First-principles data

Langmuir–Hinshelwood step Al(CH3)2* + RhCl(CO)2* → Al(CH3)2Cl* + Rh(CO)2* on Rh(111) by rev-vdW-DF2 (remark: this method puts whole depositions too far uphill) -> energy of reaction with all species adsorbed separately 0.04 eV
reaction Ru(CH3NC(CH3)NCH2)(Me-amd)* → Ru(Me-amd)* + CH3NC(CH3)NCH2* on Ru(10-11), Me-amd: N,N'-dimethylacetamidinate by r2SCAN+rVV10//rev-vdW-DF2 (remark: this method puts whole depositions too far uphill) -> energy of reaction with all species adsorbed separately 0.06 eV
the reaction Al(CH3)3* → Al(CH3)2* + CH3* on W(110) by optB88-vdW//rev-vdW-DF2 (remark: this method puts whole depositions too far uphill) -> energy of reaction with all species adsorbed separately -0.60 eV
hydroxylated α-cristobalite SiO2(101) with 4.9 single silanols per nm², reaction O-Mo(NMe2)3* → O-MoH(NMe2)2* + MeN=CH2 (β-hydride elimination; following O-H* + Mo(NMe2)4 → O-Mo(NMe2)3* + HNMe2; the grafted Mo is bonded to one O of the surface), 1.63 nm² cell by ωB97M-V//r2SCAN+rVV10 (remark: not checked against measurements; a structure isn't fully relaxed) -> reaction energy to the separated products 2.06 eV, desorption energy of the gaseous product 1.04 eV
reaction P2* → 2 P* on Ni-terminated δ-Ni2Si(100) (axes b < a < c) by RPBE//rev-vdW-DF2 (remark: not checked against measurements; the surface itself rearranges) -> energy of reaction with all species adsorbed separately -0.84 eV
dissociation step *CH3CCHCC → *CH3CCH + *C2 on the (321) facet of Mo by optB88-vdW//rev-vdW-DF2 (remark: not checked against measurements) -> energy of reaction with all species adsorbed separately -0.62 eV
SiFI* ⟶ SiI* + F* at the Si-terminated (011) facet of IrSi (lattice constants b < a < c) by rev-vdW-DF2 (remark: not checked against measurements; an adsorbate has partly split) -> energy of reaction with all species adsorbed separately 0.09 eV
(CH3)3CNH(a) → (CH3)3CN(a) + H(a) on the Si-terminated (112) face of the tetragonal polymorph of MoSi2 by r2SCAN+rVV10//rev-vdW-DF2 (remark: not checked against measurements) -> energy of reaction with all species adsorbed separately -0.21 eV